DFT results

r2SCAN+rVV10 run on clean Ru(0001), reaction Hf(NMe2)4 → C8H23HfN4* + H* (by C-H scission; Hf(NMe2)4 = tetrakis(dimethylamido)hafnium) at a full inhibitor layer of isopropanol (bound by iPrOH → C3H7O* + ½ H2; 3.8 per nm²), less one molecule per cell,, A = 1.57 nm² per cell (remark: the inhibitors move aside, over an unknown barrier) finished: Bader net atomic charge of the reacting Ru at the saddle point = 0.05 e, Bader net atomic charge of the reacting C at the saddle point = 0.26 e, Bader net atomic charge of the reacting H at the saddle point = -0.07 e